r²SCAN+rVV10 run on otherwise H-terminated Ge(110), reaction H2O(g) → OH* + H* (dissociative adsorption) at two bonded surface atoms (bare Ge and bare Ge), 1.36 nm² slab cell finished: R(O-Ge) in the transition-state geometry, new bond = 1.96 Å, R(H-Ge) in the transition-state geometry, new bond = 1.77 Å, TS bond length of the O–H bond that is cleaved = 1.40 Å, lower bound on the size of the imaginary frequency along the reaction coordinate at the TS = 1262 cm^-1